Calculated properties

Task: estimate the HSE06 on r²SCAN geometries result for an In atom (bonded to 5 O; 3.98 Å from the defect) at an O vacancy holding two H (charge +2; as one H on metal and a hydroxyl; the missing O was bonded to 1 In and 2 Ga; nearest metals Ga at 1.7 Å, In at 2.2 Å, Ga at 2.5 Å, Zn at 3.0 Å and Ga at 3.5 Å) in low-density amorphous structure of InGaZnO4 at 5.53 grams per cubic centimetre (remark: such values missed their lab check, which had only other elements; a learned potential made the glass; the sign means little, as η is near 1).
Answer: quadrupole coupling C_Q of ¹¹⁵In -217 MHz